Compound; Symmetry; Case; Theory; Remark; E_f [eV per atom]
ordered PtS₀.₇₅Se₀.₂₅Te; P3m1; -; r2SCAN+rVV10; -; 0.0
ordered CdTe₀.₃₇₅Se₀.₆₂₅; Cm; -; HSE06; doubtful: it includes the strain energy of another functional's geometry; -0.6
PtNi₂CuCo₄; P4mm; -; r2SCAN; -; 0.0
Ti10Zn8GaGe; I4/mmm; -; r2SCAN; -; -0.3
NbIr3; Pm-3m; -; HSE06; -; -0.8
Ti₃Si₅C₈; P3m1; -; rev-vdW-DF2; -; 0.5
Ba₃CaGe₂O₉; P3̄m1; -; BEEF-vdW; doubtful: it includes the strain energy of another functional's geometry; -2.2
CaAgGe; P6₃/mmc; -; LDA; -; -0.5
Ag₂MgSnS₄; I4̄2m; -; HSE06; doubtful: it includes the strain energy of another functional's geometry; -0.6
CoPt4Cu3; I4/mmm; -; PET-OMat-S (machine-learned potential); -; -0.1
NaC₁₂; -; atomically thin sheet; PBEsol; -; 0.0
Sc₄In₃S; Cmmm; -; r2SCAN; -; -0.7
AlBNP; C2/m; -; rev-vdW-DF2; -; -0.7
Ta2Te8ICl; C2; -; r2SCAN+D3(BJ); -; -0.4
Al₅NPAs₃; Imm2; -; PBEsol; -; -0.5
PdRu7Ge4; P-3m1; -; r2SCAN; doubtful: it includes the strain energy of another functional's geometry; 0.0
Ti₃Mo₂C₂N₃; R3m; -; PET-OMat-S (machine-learned potential); -; -0.9
PbZn₄Te₅; I4̄m2; -; MS0; -; -0.4
YAuOSe; Cmme; -; PBEsol; -; -2.0
VCo₃Se₆; R3̄; -; PBEsol; -; -0.5
Al2BN2P; P3m1; -; PBEsol; -; -0.7
Pt₃CuSi₆; R3̄m; -; r2SCAN; -; -0.4
BiSb3S3Te3; Imm2; -; r2SCAN; -; 0.0
Ru₂AgCu₃; Amm2; -; HSE06; -; 0.5
Y4SiGeS2; Cmmm; -; PBEsol; -; -1.5
PdNi3B2; Fmm2; -; r2SCAN; -; -0.2
Mg₂SnS₂Te; P3m1; -; PBEsol; -; -0.9
CaLa₃Pt₂Si₂; P1; -; r2SCAN+rVV10; doubtful: it includes the strain energy of another functional's geometry; -0.9
BaIrRhO₆; P3̄1m; -; PBEsol; -; -1.3
ZrSc₅Ru₈In₂; P2/m; -; N12; -; -0.4
Pt₅NiGe₃; Amm2; -; LDA; doubtful: it includes the strain energy of another functional's geometry; -0.4
Rh₂Pt₇; Fmmm; -; AM05; doubtful: it includes the strain energy of another functional's geometry; 0.0